Simulation summary

1. Zr$_3$S$_2$Se$_4$ (P3m1, #156): rVV10 E$_{form}$ -1.4 eV per atom
2. Hf$_2$TiSe$_3$Te$_3$ (P3m1, #156): HSE06+D3(BJ) E$_{form}$ -1.2 eV per atom
3. KNa$_2$TlCl$_4$ (P2/m, #10): PET-OMat-S+D3(BJ) (machine-learned potential) E$_{form}$ -1.9 eV per atom
4. MgZnS$_2$ (R$\bar{3}$m, #166): PBEsol E$_{form}$ -0.9 eV per atom
5. HgPb$_2$Cl$_4$ (C2/m, #12): vdW-DF2 E$_{form}$ -1.2 eV per atom
6. Zr$_2$TiTe$_6$ (R$\bar{3}$, #148): mBEEF (remark: doubtful: it includes the strain energy of another functional's geometry) E$_{form}$ -0.9 eV per atom
7. BaMgAu$_2$Al$_2$ (P$\bar{3}$m1, #164): HSE06 (remark: doubtful: it includes the strain energy of another functional's geometry) E$_{form}$ -0.6 eV per atom
8. MnFe$_2$Pt (R$\bar{3}$m, #166): r2SCAN (remark: not the ground state) E$_{form}$ 0.0 eV per atom
9. Sc$_2$In$_2$Al$_3$N$_7$ (R3m, #160): r2SCAN E$_{form}$ -1.1 eV per atom
10. dinickel boride (P6$_3$/mmc, #194): PBEsol E$_{form}$ -0.1 eV per atom [expt.: Ni2B (tetragonal, I4/mcm): formation enthalpy -0.22 eV/atom (298 K)]
11. SnWPt$_2$S$_4$Se$_4$ (C2/m, #12): r2SCAN+rVV10 E$_{form}$ -0.5 eV per atom
12. NaMgAs (P$\bar{6}$m2, #187): PET-MAD-S 1.6 (machine-learned potential) E$_{form}$ -0.6 eV per atom
13. ZnHOF (R3m, #160), started as Cm: HSE06 (remark: doubtful: it includes the strain energy of another functional's geometry) E$_{form}$ -1.7 eV per atom
14. Ge$_2$C$_3$ (C2/m, #12): r2SCAN E$_{form}$ 1.0 eV per atom
15. BaPtSi3 (I4mm): LDA E$_{form}$ -0.7 eV per atom
16. Nb3Mo2WB6 (C2): HSE06 E$_{form}$ -0.7 eV per atom
17. Be3ZnS3Te (R3m): r2SCAN+rVV10 E$_{form}$ -0.9 eV per atom
18. KLaSe$_2$ (P6$_3$/mmc, #194): BEEF-vdW E$_{form}$ -1.9 eV per atom
19. In$_5$N$_2$AsSb$_2$ (R3m, #160): PET-OMat-S (machine-learned potential) E$_{form}$ 0.2 eV per atom
20. RuCo$_3$Al$_4$ (P4/mmm, #123): LDA (remark: doubtful: it includes the strain energy of another functional's geometry) E$_{form}$ -0.6 eV per atom
21. Cd$_4$BiTeSBr (I$\bar{4}$m2, #119): MACE-MPA-0 (machine-learned potential) E$_{form}$ -0.3 eV per atom
22. ZrCr$_5$Ga$_2$ (P$\bar{4}$m2, #115): vdW-DF-cx (remark: doubtful: it includes the strain energy of another functional's geometry) E$_{form}$ 0.0 eV per atom
23. rubidium aluminate (I$\bar{4}$2d, #122): LDA (remark: doubtful: it includes the strain energy of another functional's geometry) E$_{form}$ -2.9 eV per atom
24. Zr$_2$TiAu (P4/mmm, #123): r2SCAN+rVV10 E$_{form}$ -0.3 eV per atom
25. hR24-tungsten triboride: r2SCAN+rVV10 (remark: doubtful: it includes the strain energy of another functional's geometry) E$_{form}$ -0.3 eV per atom
26. orthorhombic KRb3H4Po4 (Imm2): PET-MAD-S 1.6 (machine-learned potential) E$_{form}$ -0.6 eV per atom
27. NiSe$_6$IBr (P1, #1): SCAN (remark: doubtful: it includes the strain energy of another functional's geometry) E$_{form}$ -0.2 eV per atom
28. La$_3$Au$_3$SbP$_2$H$_3$ (R3, #146): rMS-RPBEl E$_{form}$ -0.8 eV per atom
29. Pd$_2$AgZn (P4/mmm, #123): HSE06 E$_{form}$ -0.5 eV per atom
30. Au$_4$Cd$_2$Sn$_3$BiSb$_2$ (I$\bar{4}$2m, #121): optB86b-vdW (remark: doubtful: it includes the strain energy of another functional's geometry) E$_{form}$ -0.1 eV per atom
31. Co3IrPt8 (C2/m): AM05 (remark: doubtful: it includes the strain energy of another functional's geometry) E$_{form}$ 0.0 eV per atom
32. Al3BN2P2 (P-4m2): PBEsol E$_{form}$ -0.8 eV per atom